Computed values

- AcAlS3 (P63/mmc): DFT (r2SCAN) depth of absorption at 30.4 nm by TDDFT 130.1 nm, depth of absorption at 58.4 nm by TDDFT 8.4 nm, reflectance at 30.4 nm by TDDFT 0.45 %, reflectance at 58.4 nm by TDDFT 12.6 %, depth of absorption at 30.4 nm over that at 58.4 nm 15.5
- In4SnS4 (Pa-3): hybrid DFT (HSE06) theoretical least direct gap 2.19 eV
- Mg3AuAl2 (Pmma): DFT (PBEsol) density 4.90 g/cm³, states at Fermi level 0.36 per eV per atom
- VMo2Re (Fm-3m): DFT (r2SCAN) volume 15 Å³/atom
- PrB2C2 (P4/mbm): r2SCAN+rVV10 spin polarisation of the current, negative for the minority spin 0.0 %, root-mean-square Fermi velocity 7.87 10⁵ m/s, lowest plasma frequency of any direction 4.94 eV, resistivity times mean free path 15.4 10⁻¹⁶ Ω m², resistivity times mean free path, along the best axis 15.1 10⁻¹⁶ Ω m², resistivity times mean free path, along the worst axis 16.0 10⁻¹⁶ Ω m²
- LaSi3N5 (P212121): DFT (r2SCAN) density 4.56 g/cm³, energy above competing phases -12 meV/atom, cohesive energy 6.13 eV/atom
- BiOI (C2/m): r2SCAN+D4 lowest optical vibration at Γ 44 cm⁻¹, highest vibration at Γ, with the longitudinal shift 588 cm⁻¹
- Li5Al6H4 (R-3m): r2SCAN+rVV10 volume 12 Å³/atom
- Re3BeAlSi4 (Imm2): hybrid DFT (HSE06) net moment 0.0 μB/atom
- Th2CPo (R-3m): r2SCAN+rVV10 density 11.13 g/cm³, energy above competing phases -86 meV/atom, cohesive energy 6.53 eV/atom, states at Fermi level 0.18 per eV per atom
- Mg3(BO3)2 (R-3c): r2SCAN+rVV10 net moment 0.0 μB/atom
- CaPt2Ge2 (I4/mmm): DFT (r2SCAN) energy of formation -0.8 eV/atom
- LiCaCuZn3 (P-6m2): DFT (r2SCAN) energy of formation -0.2 eV/atom
- ScTi2B4C (R-3m): DFT (r2SCAN) phonon-limited resistivity at 300 K 10 μΩ cm
- La3Zn (Pm-3m): DFT (r2SCAN) energy of formation -0.1 eV/atom
- bismutohauchecornite (Bi2Ni9S8): r2SCAN+rVV10 spin polarisation of the current, negative for the minority spin 0.0 %, root-mean-square Fermi velocity 2.80 10⁵ m/s, lowest plasma frequency of any direction 2.03 eV, resistivity times mean free path 33.4 10⁻¹⁶ Ω m², resistivity times mean free path, along the best axis 28.1 10⁻¹⁶ Ω m², resistivity times mean free path, along the worst axis 36.8 10⁻¹⁶ Ω m²